First-principles data

r²SCAN gives Gd3Hg5 (space group Cmcm) a density of 12.20 g/cm³, an energy above competing phases of 1 meV/atom, a cohesive energy of 2.30 eV/atom and a states at Fermi level of 0.53 per eV per atom.
r2SCAN+rVV10 predicts that CaBi2Se4 (space group R-3m) has a density of 6.49 g/cm³, an energy above competing phases of 19 meV/atom and a cohesive energy of 3.55 eV/atom.
r²SCAN predicts that Ta4GaB (space group P4/mcc) has a density of 14.68 g/cm³, an energy above competing phases of -29 meV/atom, a cohesive energy of 7.30 eV/atom and a states at Fermi level of 0.48 per eV per atom.
OFR2 gives Zr7N8 (space group P-1) a density of 6.63 g/cm³ and a states at Fermi level of 0.23 per eV per atom.